formula; system; theory; remark; O 1s binding energy shift in the initial-state approximation, relative to the O mean in the pristine film [eV]; O 1s BE shift (initial state only, same atom, defective minus pristine) [eV]
InGaZnO4 (amorphous, low density, 4.75 g/cm³); "O atom (bonded to 4 In; 3.36 Å from the defect) at interstitial H (charge -1; as H on metal; nearest metals Zn at 1.7 Å, In at 2.2 Å, In at 2.2 Å, Ga at 2.9 Å and In at 3.3 Å)"; DFT (r2SCAN); "not checked against measurements; a learned potential made the glass; usually not the lowest form at this charge; includes a lasting rearrangement of the glass; without the cell's charged background, about 0.2 eV higher per unit of positive charge; with the core hole its sign may differ"; 0.00; -0.29